Calculated properties

Task: estimate the ωB97M-V//ωB97X-D3(BJ) result for the gas-phase ion-pair dissociation e⁻ + InF(NH2) → In(NH2)⁺ + F⁻ + e⁻ (remark: not checked against measurements).
Answer: Eth (thermochemical, 0 K) 7.69 eV

Q: What does PBE0-D3(BJ)//ωB97X-D3(BJ) give for the SiCl⁺ + SH + 2e⁻ channel in electron ionization of gas-phase SiCl(SH) (remark: not checked against measurements)?
A: The Eth (thermochemical, 0 K) is 11.07 eV.

Task: estimate the PBE0-D3(BJ)//ωB97X-D3(BJ) result for the gas-phase dissociative ionization e⁻ + Zr(NMe2)3 → Zr(NMe2)2⁺ + NMe2 + 2 e⁻ (remark: not checked against measurements).
Answer: Eth (thermochemical, 0 K) 9.20 eV

Q: What does B2GP-PLYP-D3(BJ)//ωB97X-D3(BJ) give for the gas-phase dissociative electron attachment e⁻ + TaCl4 → TaCl3⁻ + Cl (remark: not checked against measurements; a ground state's spin is unsure)?
A: The Eth (thermochemical, 0 K) is 3.15 eV.

Task: estimate the ωB97M-V//ωB97X-D3(BJ) result for the gas-phase dissociative electron attachment e⁻ + AlMe(hfac) → AlMe + hfac⁻ (hfac: hexafluoroacetylacetonato) (remark: not checked against measurements).
Answer: Eth (thermochemical, 0 K) 1.22 eV

Q: What does PBE0-D3(BJ)//ωB97X-D3(BJ) give for the gas-phase dissociative ionization e⁻ + SiH3(OiPr) → SiH3 + OiPr⁺ (rearranged) + 2 e⁻ (remark: not checked against measurements)?
A: The Eth (thermochemical, 0 K) is 10.12 eV.

Task: estimate the r²SCAN-D4//ωB97X-D3(BJ) result for electron-attachment-induced PF3 loss from gas-phase Ir(PF3)3 giving Ir(PF3)2⁻ (remark: not checked against measurements).
Answer: Eth (thermochemical, 0 K) -0.66 eV

Task: estimate the ωB97M-V//ωB97X-D3(BJ) result for the loss of Cl⁻ from TiHCl2 on gas-phase electron attachment to leave neutral TiHCl (remark: not checked against measurements).
Answer: Eth (thermochemical, 0 K) 0.99 eV

Task: estimate the B2GP-PLYP-D3(BJ)//ωB97X-D3(BJ) result for the gas-phase dissociative electron attachment e⁻ + ZrCl3(SMe) → ZrCl3⁻ + SMe (remark: not checked against measurements; a ground state's spin is unsure; spin-contaminated).
Answer: Eth (thermochemical, 0 K) 2.38 eV

Q: What does PBE0-D3(BJ)//ωB97X-D3(BJ) give for the gas-phase dissociative ionization e⁻ + C2F5CH=CH2 → C2F5⁺ + C2H3 + 2 e⁻ (parent molecule: 3,3,4,4,4-pentafluoro-1-butene)?
A: The Eth (thermochemical, 0 K) is 13.65 eV.

Task: estimate the B2GP-PLYP-D3(BJ)//ωB97X-D3(BJ) result for the gas-phase ion-pair formation e⁻ + TaCl5(C2H4) → TaCl5⁻ + C2H4⁺ + e⁻ (remark: not checked against measurements).
Answer: Eth (thermochemical, 0 K) 8.17 eV

Q: What does CCSD(T)//ωB97X-D3(BJ) give for the gas-phase dissociative electron attachment e⁻ + PtMe → Pt + CH3⁻ (remark: not checked against measurements; a ground state's spin is unsure)?
A: The Eth (thermochemical, 0 K) is 2.92 eV.

Q: What does B2GP-PLYP-D3(BJ)//ωB97X-D3(BJ) give for the gas-phase dissociative ionization e⁻ + TaCl4(OSiMe3) → TaCl3(OSiMe3)⁺ + Cl + 2 e⁻ (remark: not checked against measurements)?
A: The Eth (thermochemical, 0 K) is 10.10 eV.

Q: What does B2GP-PLYP-D3(BJ)//ωB97X-D3(BJ) give for the fragmentation of gaseous SiCl2(OH) into SiCl2 and OH⁻ upon electron capture (remark: not checked against measurements)?
A: The Eth (thermochemical, 0 K) is 1.84 eV.

Q: What does B2GP-PLYP-D3(BJ)//ωB97X-D3(BJ) give for the gas-phase DI process e⁻ + FeI2(CO)4 → FeI2(CO)3⁺ + CO + 2e⁻ accompanied by isomerization of the fragment ion (remark: not checked against measurements; a ground state's spin is unsure; lacks the spin-orbit correction)?
A: The Eth (thermochemical, 0 K) is 10.22 eV.

Task: estimate the r²SCAN-D4//ωB97X-D3(BJ) result for the gas-phase dissociative electron attachment e⁻ + Ga(allyl)Me2 → GaMe2 + allyl⁻ (remark: not checked against measurements).
Answer: Eth (thermochemical, 0 K) 1.96 eV

Q: What does PBE0-D3(BJ)//ωB97X-D3(BJ) give for the gas-phase dissociative electron attachment e⁻ + BH2(tBu) → BH(tBu)⁻ + H (remark: not checked against measurements; a ground state's spin is unsure)?
A: The Eth (thermochemical, 0 K) is 4.20 eV.

Q: What does CCSD(T)//ωB97X-D3(BJ) give for the gas-phase dissociative electron attachment e⁻ + GaEtCl → GaEt + Cl⁻ (remark: not checked against measurements)?
A: The Eth (thermochemical, 0 K) is -0.57 eV.

Q: What does r²SCAN-D4//ωB97X-D3(BJ) give for the gas-phase ion-pair dissociation e⁻ + WClBr2 → WBr2⁺ + Cl⁻ + e⁻ (remark: not checked against measurements)?
A: The Eth (thermochemical, 0 K) is 8.69 eV.

Task: estimate the ωB97M-V//ωB97X-D3(BJ) result for the appearance of Cl⁺ from gaseous SO2Cl under electron impact (co-products: SO2 + 2 e⁻) (remark: not checked against measurements).
Answer: Eth (thermochemical, 0 K) 13.41 eV

Task: estimate the r²SCAN-D4//ωB97X-D3(BJ) result for the loss of Cl⁻ from MoH2Cl4 on gas-phase electron attachment to leave neutral MoH2Cl3 (remark: not checked against measurements; the neutral has a lower form).
Answer: Eth (thermochemical, 0 K) -1.42 eV

Task: estimate the ωB97M-V//ωB97X-D3(BJ) result for the F-loss channel forming XeF2⁻ in DEA to gaseous XeF3 (remark: not checked against measurements).
Answer: Eth (thermochemical, 0 K) -2.46 eV

Q: What does PBE0-D3(BJ)//ωB97X-D3(BJ) give for the appearance of I⁺ from gaseous SiHClBrI under electron impact (co-products: SiHClBr + 2 e⁻) (remark: not checked against measurements)?
A: The Eth (thermochemical, 0 K) is 13.43 eV.

Q: What does r²SCAN-D4//ωB97X-D3(BJ) give for F⁻ formation from gaseous SiF3(OCH2CF3) by electron-induced ion-pair dissociation, leaving a rearranged SiF2(OCH2CF3)⁺ fragment (remark: not checked against measurements)?
A: The Eth (thermochemical, 0 K) is 10.13 eV.

Task: estimate the B2GP-PLYP-D3(BJ)//ωB97X-D3(BJ) result for the gas-phase dissociative electron attachment e⁻ + i-C3F7 → CF3CF⁻ + CF3 (parent molecule: heptafluoroisopropyl radical) (remark: not checked against measurements).
Answer: Eth (thermochemical, 0 K) 1.86 eV

Task: estimate the CCSD(T)//ωB97X-D3(BJ) result for the gas-phase dissociative electron attachment e⁻ + BCl2(SMe) → BCl2 + SMe⁻ (remark: not checked against measurements).
Answer: Eth (thermochemical, 0 K) 2.63 eV

Q: What does r²SCAN-D4//ωB97X-D3(BJ) give for the gas-phase dissociative ionization e⁻ + Ge(iPr)Cl3 → GeCl3 + iPr⁺ + 2 e⁻ (remark: not checked against measurements)?
A: The Eth (thermochemical, 0 K) is 10.24 eV.

Q: What does CCSD(T)//ωB97X-D3(BJ) give for the gas-phase electron-impact dissociative ionization e + SeO2(OH) → SeO(OH)⁺ + O + 2e (remark: not checked against measurements)?
A: The Eth (thermochemical, 0 K) is 11.48 eV.

Task: estimate the PBE0-D3(BJ)//ωB97X-D3(BJ) result for the gas-phase dissociative ionization e⁻ + SnMe → Sn⁺ + CH3 + 2 e⁻ (remark: not checked against measurements).
Answer: Eth (thermochemical, 0 K) 9.38 eV

Q: What does B2GP-PLYP-D3(BJ)//ωB97X-D3(BJ) give for the loss of O⁻ from RhOI2 on gas-phase electron attachment to leave neutral RhI2 (remark: not checked against measurements; a ground state's spin is unsure)?
A: The Eth (thermochemical, 0 K) is 2.97 eV.

Task: estimate the ωB97M-V//ωB97X-D3(BJ) result for the gas-phase dissociative ionization e⁻ + MgH(OEt) → Mg(OEt) + H⁺ + 2 e⁻ (remark: not checked against measurements).
Answer: Eth (thermochemical, 0 K) 16.54 eV

Task: estimate the PBE0-D3(BJ)//ωB97X-D3(BJ) result for the gas-phase dissociative electron attachment e⁻ + BMe2(OtBu) → BMe2⁻ + OtBu (remark: not checked against measurements).
Answer: Eth (thermochemical, 0 K) 5.66 eV